A N atom occupying an O lattice site in ordered Hf<sub>0.5</sub>Zr<sub>0.5</sub>O<sub>2</sub> (Pc, No. 7) (ordered alloy, lowest-energy configuration for each charge state) was studied in DFT-HSE06 (remark: the supercell may bias an open shell's anisotropy; not checked against measurements), where its transition level above the valence band top at a hydrostatic volume change of -1.5% (+2/+1) equals 1.737 eV, its transition level above the valence band top at a hydrostatic volume change of +1.5% (+2/+1) equals 1.798 eV, its transition level above the valence band top at -2% biaxial strain in the (001) plane (+2/+1) equals 1.685 eV, its transition level above the valence band top at +2% biaxial strain in the (001) plane (+2/+1) equals 1.844 eV, its transition level above the valence band top at -1% strain under uniaxial stress along [100] (+2/+1) equals 1.721 eV and its transition level above the valence band top at +1% strain under uniaxial stress along [100] (+2/+1) equals 1.807 eV.
Within DFT-HSE06, C on N's site next to a vacancy of N in wurtzite AlN (P63mc) (in its lowest form at each charge) (remark: not checked against measurements) is found to have a transition level above the valence band top at a hydrostatic volume change of -1.5% (+1/0) of 1.384 eV, a transition level above the valence band top at a hydrostatic volume change of +1.5% (+1/0) of 1.522 eV, a transition level above the valence band top at -2% biaxial strain in the (001) plane (+1/0) of 1.414 eV, a transition level above the valence band top at +2% biaxial strain in the (001) plane (+1/0) of 1.489 eV, a transition level above the valence band top at -1% strain under uniaxial stress along [100] in the most favourable orientation (+1/0) of 1.451 eV and a transition level above the valence band top at +1% strain under uniaxial stress along [100] in the most favourable orientation (+1/0) of 1.457 eV.
A complex of a F atom occupying an O lattice site and an O-site vacancy in C-type Sc<sub>2</sub>O<sub>3</sub> (ground-state configuration in each charge state) was studied in DFT-HSE06 (remark: the supercell may bias an open shell's anisotropy; its two charges lie on unlike sites or axes; not checked against measurements), where its transition level above the valence band top at a hydrostatic volume change of -1.5% (+1/0) equals 5.100 eV, its transition level above the valence band top at a hydrostatic volume change of +1.5% (+1/0) equals 5.050 eV, its transition level above the valence band top at -2% biaxial strain in the (001) plane in the most favourable orientation (+1/0) equals 5.010 eV, its transition level above the valence band top at +2% biaxial strain in the (001) plane in the most favourable orientation (+1/0) equals 4.916 eV, its transition level above the valence band top at -1% strain under uniaxial stress along [110] in the most favourable orientation (+1/0) equals 5.051 eV and its transition level above the valence band top at +1% strain under uniaxial stress along [110] in the most favourable orientation (+1/0) equals 5.047 eV.
A complex of F in an interstitial position and H in an interstitial position in bixbyite In<sub>2</sub>O<sub>3</sub> (Ia-3, No. 206) (ground-state configuration in each charge state) was studied in DFT-HSE06 (remark: the supercell may bias an open shell's anisotropy; not checked against measurements), where its transition level above the valence band top at a hydrostatic volume change of -1.5% (+1/0) equals 0.298 eV, its transition level above the valence band top at a hydrostatic volume change of +1.5% (+1/0) equals 0.325 eV, its transition level above the valence band top at -2% biaxial strain in the (001) plane in the most favourable orientation (+1/0) equals 0.349 eV, its transition level above the valence band top at +2% biaxial strain in the (001) plane in the most favourable orientation (+1/0) equals 0.421 eV, its transition level above the valence band top at -1% strain under uniaxial stress along [110] in the most favourable orientation (+1/0) equals 0.313 eV and its transition level above the valence band top at +1% strain under uniaxial stress along [110] in the most favourable orientation (+1/0) equals 0.300 eV.
A complex of an Al atom occupying a Hf lattice site and a N atom occupying an O lattice site in m-HfO<sub>2</sub> (ground-state configuration in each charge state) was studied in DFT-HSE06 (remark: the supercell may bias an open shell's anisotropy; not checked against measurements), where its transition level above the valence band top at a hydrostatic volume change of -1.5% (+3/+2) equals 1.488 eV, its transition level above the valence band top at a hydrostatic volume change of +1.5% (+3/+2) equals 1.600 eV, its transition level above the valence band top at -2% biaxial strain in the (001) plane (+3/+2) equals 1.585 eV, its transition level above the valence band top at +2% biaxial strain in the (001) plane (+3/+2) equals 1.536 eV, its transition level above the valence band top at -1% strain under uniaxial stress along [100] (+3/+2) equals 1.590 eV and its transition level above the valence band top at +1% strain under uniaxial stress along [100] (+3/+2) equals 1.486 eV.
Within DFT-HSE06, a Re atom occupying a Ga lattice site in InGaZnO<sub>4</sub> (P2/m, No. 10) (cation-ordered structure, lowest-energy configuration for each charge state) (remark: the supercell may bias an open shell's anisotropy; not checked against measurements) is found to have a transition level above the valence band top at a hydrostatic volume change of -1.5% (+3/+2) of 1.080 eV, a transition level above the valence band top at a hydrostatic volume change of +1.5% (+3/+2) of 1.242 eV, a transition level above the valence band top at -2% biaxial strain in the (001) plane (+3/+2) of 1.173 eV, a transition level above the valence band top at +2% biaxial strain in the (001) plane (+3/+2) of 1.189 eV, a transition level above the valence band top at -1% strain under uniaxial stress along [100] (+3/+2) of 1.155 eV and a transition level above the valence band top at +1% strain under uniaxial stress along [100] (+3/+2) of 1.178 eV.
Within DFT-HSE06, a complex of a Cl atom occupying an O lattice site and a Li atom occupying a Ga lattice site in beta-Ga<sub>2</sub>O<sub>3</sub> (C2/m, No. 12) (ground-state configuration in each charge state) (remark: the supercell may bias an open shell's anisotropy; not checked against measurements) is found to have a transition level above the valence band top at a hydrostatic volume change of -1.5% (0/-1) of 1.306 eV, a transition level above the valence band top at a hydrostatic volume change of +1.5% (0/-1) of 1.350 eV, a transition level above the valence band top at -2% biaxial strain in the (001) plane (0/-1) of 1.227 eV, a transition level above the valence band top at +2% biaxial strain in the (001) plane (0/-1) of 1.349 eV, a transition level above the valence band top at -1% strain under uniaxial stress along [100] (0/-1) of 1.293 eV and a transition level above the valence band top at +1% strain under uniaxial stress along [100] (0/-1) of 1.364 eV.
A Co atom occupying a Ga lattice site in wurtzite GaN (P6<sub>3</sub>mc, No. 186) (ground-state configuration in each charge state) was studied in DFT-HSE06 (remark: not checked against measurements), where its transition level above the valence band top at a hydrostatic volume change of -1.5% (+1/0) equals 0.105 eV, its transition level above the valence band top at a hydrostatic volume change of +1.5% (+1/0) equals 0.100 eV, its transition level above the valence band top at -2% biaxial strain in the (001) plane (+1/0) equals 0.048 eV, its transition level above the valence band top at +2% biaxial strain in the (001) plane (+1/0) equals 0.021 eV, its transition level above the valence band top at -1% strain under uniaxial stress along [100] in the most favourable orientation (+1/0) equals 0.048 eV and its transition level above the valence band top at +1% strain under uniaxial stress along [100] in the most favourable orientation (+1/0) equals 0.071 eV.
Within DFT-HSE06, a complex of a substitutional B impurity and a substitutional B impurity in C (Fd-3m, No. 227) (ground-state configuration in each charge state) (remark: the pair may not be bound) is found to have a transition level above the valence band top at a hydrostatic volume change of -1.5% (-1/-2) of 2.752 eV, a transition level above the valence band top at a hydrostatic volume change of +1.5% (-1/-2) of 2.754 eV, a transition level above the valence band top at -2% biaxial strain in the (001) plane in the most favourable orientation (-1/-2) of 2.630 eV, a transition level above the valence band top at +2% biaxial strain in the (001) plane in the most favourable orientation (-1/-2) of 2.521 eV, a transition level above the valence band top at -1% strain under uniaxial stress along [110] in the most favourable orientation (-1/-2) of 2.727 eV and a transition level above the valence band top at +1% strain under uniaxial stress along [110] in the most favourable orientation (-1/-2) of 2.711 eV.
A Zn-site vacancy in wurtzite ZnO (P6<sub>3</sub>mc, No. 186) (ground-state configuration in each charge state) was studied in DFT-HSE06 (remark: not checked against measurements), where its transition level above the valence band top at a hydrostatic volume change of -1.5% (-1/-2) equals 1.126 eV, its transition level above the valence band top at a hydrostatic volume change of +1.5% (-1/-2) equals 1.150 eV, its transition level above the valence band top at -2% biaxial strain in the (001) plane (-1/-2) equals 1.149 eV, its transition level above the valence band top at +2% biaxial strain in the (001) plane (-1/-2) equals 1.133 eV, its transition level above the valence band top at -1% strain under uniaxial stress along [100] in the most favourable orientation (-1/-2) equals 1.124 eV and its transition level above the valence band top at +1% strain under uniaxial stress along [100] in the most favourable orientation (-1/-2) equals 1.123 eV.
A complex of a N atom occupying a C lattice site and a Si-site vacancy in 4H-SiC (ground-state configuration in each charge state) was studied in DFT-HSE06 (remark: its two charges lie on unlike sites or axes; not checked against measurements), where its transition level above the valence band top at a hydrostatic volume change of -1.5% (0/-1) equals 1.474 eV, its transition level above the valence band top at a hydrostatic volume change of +1.5% (0/-1) equals 1.498 eV, its transition level above the valence band top at -2% biaxial strain in the (001) plane (0/-1) equals 1.618 eV, its transition level above the valence band top at +2% biaxial strain in the (001) plane (0/-1) equals 1.221 eV, its transition level above the valence band top at -1% strain under uniaxial stress along [100] in the most favourable orientation (0/-1) equals 1.419 eV and its transition level above the valence band top at +1% strain under uniaxial stress along [100] in the most favourable orientation (0/-1) equals 1.406 eV.
A substitutional Pd impurity in diamond cubic Si (ground-state configuration in each charge state) was studied in DFT-HSE06 (remark: the spin is unsure), where its transition level above the valence band top at a hydrostatic volume change of -1.5% (0/-1) equals 0.902 eV, its transition level above the valence band top at a hydrostatic volume change of +1.5% (0/-1) equals 0.901 eV, its transition level above the valence band top at +2% biaxial strain in the (001) plane in the most favourable orientation (0/-1) equals 0.661 eV, its transition level above the valence band top at -1% strain under uniaxial stress along [110] in the most favourable orientation (0/-1) equals 0.841 eV and its transition level above the valence band top at +1% strain under uniaxial stress along [110] in the most favourable orientation (0/-1) equals 0.849 eV.
Within DFT-HSE06, a Fe atom occupying a B lattice site in BN (F-43m, No. 216) (ground-state configuration in each charge state) (remark: a doubtful electronic state; not checked against measurements) is found to have a transition level above the valence band top at a hydrostatic volume change of -1.5% (0/-1) of 3.244 eV, a transition level above the valence band top at a hydrostatic volume change of +1.5% (0/-1) of 3.203 eV, a transition level above the valence band top at -2% biaxial strain in the (001) plane (0/-1) of 3.109 eV, a transition level above the valence band top at +2% biaxial strain in the (001) plane (0/-1) of 2.969 eV, a transition level above the valence band top at -1% strain under uniaxial stress along [110] (0/-1) of 3.170 eV and a transition level above the valence band top at +1% strain under uniaxial stress along [110] (0/-1) of 3.177 eV.
Within DFT-HSE06, interstitial As in zinc-blende GaAs (F-43m) (in its lowest form at each charge) is found to have a transition level above the valence band top at a hydrostatic volume change of -1.5% (+1/0) of 0.895 eV and a transition level above the valence band top at -1% strain under uniaxial stress along [110] in the most favourable orientation (+1/0) of 0.866 eV.
Within DFT-HSE06, interstitial O in bixbyite Y<sub>2</sub>O<sub>3</sub> (ground-state configuration in each charge state) (remark: not checked against measurements) is found to have a transition level above the valence band top at a hydrostatic volume change of -1.5% (0/-2) of 2.078 eV, a transition level above the valence band top at a hydrostatic volume change of +1.5% (0/-2) of 2.030 eV, a transition level above the valence band top at -2% biaxial strain in the (001) plane in the most favourable orientation (0/-2) of 2.095 eV, a transition level above the valence band top at +2% biaxial strain in the (001) plane in the most favourable orientation (0/-2) of 2.007 eV, a transition level above the valence band top at -1% strain under uniaxial stress along [110] in the most favourable orientation (0/-2) of 2.069 eV and a transition level above the valence band top at +1% strain under uniaxial stress along [110] in the most favourable orientation (0/-2) of 2.057 eV.
A complex of an O-site vacancy and H in an interstitial position in zircon-type ZrSiO<sub>4</sub> (ground-state configuration in each charge state) was studied in DFT-HSE06 (remark: the supercell may bias an open shell's anisotropy; not checked against measurements), where its transition level above the valence band top at a hydrostatic volume change of -1.5% (-1/-2) equals 5.667 eV, its transition level above the valence band top at a hydrostatic volume change of +1.5% (-1/-2) equals 5.498 eV, its transition level above the valence band top at -2% biaxial strain in the (001) plane (-1/-2) equals 5.696 eV, its transition level above the valence band top at +2% biaxial strain in the (001) plane (-1/-2) equals 5.480 eV, its transition level above the valence band top at -1% strain under uniaxial stress along [100] in the most favourable orientation (-1/-2) equals 5.621 eV and its transition level above the valence band top at +1% strain under uniaxial stress along [100] in the most favourable orientation (-1/-2) equals 5.576 eV.
Within DFT-HSE06, an As atom occupying an O lattice site in monoclinic ZrO<sub>2</sub> (ground-state configuration in each charge state) (remark: not checked against measurements) is found to have a transition level above the valence band top at a hydrostatic volume change of -1.5% (+1/-1) of 3.529 eV, a transition level above the valence band top at a hydrostatic volume change of +1.5% (+1/-1) of 3.654 eV, a transition level above the valence band top at -2% biaxial strain in the (001) plane (+1/-1) of 3.812 eV, a transition level above the valence band top at +2% biaxial strain in the (001) plane (+1/-1) of 3.450 eV, a transition level above the valence band top at -1% strain under uniaxial stress along [100] (+1/-1) of 3.551 eV and a transition level above the valence band top at +1% strain under uniaxial stress along [100] (+1/-1) of 3.631 eV.
A Cr atom occupying a Si lattice site in zincblende Si<sub>0.5</sub>Ge<sub>0.5</sub> (ordered alloy, lowest-energy configuration for each charge state) was studied in DFT-HSE06 (remark: not checked against measurements), where its transition level above the valence band top at a hydrostatic volume change of -1.5% (0/-1) equals 0.652 eV, its transition level above the valence band top at a hydrostatic volume change of +1.5% (0/-1) equals 0.650 eV, its transition level above the valence band top at -2% biaxial strain in the (001) plane in the most favourable orientation (0/-1) equals 0.412 eV, its transition level above the valence band top at +2% biaxial strain in the (001) plane in the most favourable orientation (0/-1) equals 0.398 eV, its transition level above the valence band top at -1% strain under uniaxial stress along [110] in the most favourable orientation (0/-1) equals 0.552 eV and its transition level above the valence band top at +1% strain under uniaxial stress along [110] in the most favourable orientation (0/-1) equals 0.544 eV.
A Ti atom occupying a Ga lattice site in cubic GaP (ground-state configuration in each charge state) was studied in DFT-HSE06 (remark: not checked against measurements), where its transition level above the valence band top at a hydrostatic volume change of -1.5% (0/-1) equals 1.547 eV, its transition level above the valence band top at a hydrostatic volume change of +1.5% (0/-1) equals 1.528 eV, its transition level above the valence band top at -2% biaxial strain in the (001) plane in the most favourable orientation (0/-1) equals 1.515 eV, its transition level above the valence band top at +2% biaxial strain in the (001) plane in the most favourable orientation (0/-1) equals 1.415 eV, its transition level above the valence band top at -1% strain under uniaxial stress along [110] in the most favourable orientation (0/-1) equals 1.492 eV and its transition level above the valence band top at +1% strain under uniaxial stress along [110] in the most favourable orientation (0/-1) equals 1.507 eV.
A complex of a C atom occupying a Si lattice site and H in an interstitial position in β-Si<sub>3</sub>N<sub>4</sub> (ground-state configuration in each charge state) was studied in DFT-HSE06 (remark: not checked against measurements), where its transition level above the valence band top at a hydrostatic volume change of -1.5% (+1/-1) equals 2.870 eV, its transition level above the valence band top at a hydrostatic volume change of +1.5% (+1/-1) equals 2.873 eV, its transition level above the valence band top at -2% biaxial strain in the (001) plane (+1/-1) equals 2.860 eV, its transition level above the valence band top at +2% biaxial strain in the (001) plane (+1/-1) equals 2.884 eV, its transition level above the valence band top at -1% strain under uniaxial stress along [100] in the most favourable orientation (+1/-1) equals 2.889 eV and its transition level above the valence band top at +1% strain under uniaxial stress along [100] in the most favourable orientation (+1/-1) equals 2.869 eV.
A complex of an O-on-N antisite defect and a Si-site vacancy in sinoite (Si<sub>2</sub>N<sub>2</sub>O) (ground-state configuration in each charge state) was studied in DFT-HSE06 (remark: the supercell may bias an open shell's anisotropy; not checked against measurements), where its transition level above the valence band top at a hydrostatic volume change of -1.5% (+1/0) equals 1.323 eV, its transition level above the valence band top at a hydrostatic volume change of +1.5% (+1/0) equals 1.344 eV, its transition level above the valence band top at -2% biaxial strain in the (001) plane (+1/0) equals 1.810 eV, its transition level above the valence band top at +2% biaxial strain in the (001) plane (+1/0) equals 0.871 eV, its transition level above the valence band top at -1% strain under uniaxial stress along [100] (+1/0) equals 1.388 eV and its transition level above the valence band top at +1% strain under uniaxial stress along [100] (+1/0) equals 1.262 eV.
A complex of an Al-site vacancy and H in an interstitial position in theta-Al<sub>2</sub>O<sub>3</sub> (ground-state configuration in each charge state) was studied in DFT-HSE06 (remark: the supercell may bias an open shell's anisotropy; not checked against measurements), where its transition level above the valence band top at a hydrostatic volume change of -1.5% (-1/-2) equals 1.891 eV, its transition level above the valence band top at a hydrostatic volume change of +1.5% (-1/-2) equals 1.854 eV, its transition level above the valence band top at -2% biaxial strain in the (001) plane (-1/-2) equals 1.757 eV, its transition level above the valence band top at +2% biaxial strain in the (001) plane (-1/-2) equals 1.902 eV, its transition level above the valence band top at -1% strain under uniaxial stress along [100] (-1/-2) equals 1.923 eV and its transition level above the valence band top at +1% strain under uniaxial stress along [100] (-1/-2) equals 1.818 eV.
Within DFT-HSE06, interstitial Si in α-quartz SiO<sub>2</sub> (ground-state configuration in each charge state) (remark: a doubtful state; the supercell may bias an open shell's anisotropy; depends on the cell's size; not checked against measurements) is found to have a transition level above the valence band top at a hydrostatic volume change of -1.5% (+2/+1) of 3.869 eV, a transition level above the valence band top at a hydrostatic volume change of +1.5% (+2/+1) of 3.784 eV, a transition level above the valence band top at -2% biaxial strain in the (001) plane (+2/+1) of 3.933 eV, a transition level above the valence band top at -1% strain under uniaxial stress along [100] in the most favourable orientation (+2/+1) of 3.833 eV and a transition level above the valence band top at +1% strain under uniaxial stress along [100] in the most favourable orientation (+2/+1) of 3.821 eV.
A complex of a Na atom occupying a Mg lattice site and an O-site vacancy in MgO (Fm-3m, No. 225) (ground-state configuration in each charge state) was studied in DFT-HSE06 (remark: the supercell may bias an open shell's anisotropy; not checked against measurements), where its transition level above the valence band top at a hydrostatic volume change of -1.5% (+1/0) equals 3.107 eV, its transition level above the valence band top at a hydrostatic volume change of +1.5% (+1/0) equals 3.167 eV, its transition level above the valence band top at -2% biaxial strain in the (001) plane in the most favourable orientation (+1/0) equals 3.039 eV, its transition level above the valence band top at +2% biaxial strain in the (001) plane in the most favourable orientation (+1/0) equals 3.184 eV, its transition level above the valence band top at -1% strain under uniaxial stress along [110] in the most favourable orientation (+1/0) equals 3.095 eV and its transition level above the valence band top at +1% strain under uniaxial stress along [110] in the most favourable orientation (+1/0) equals 3.112 eV.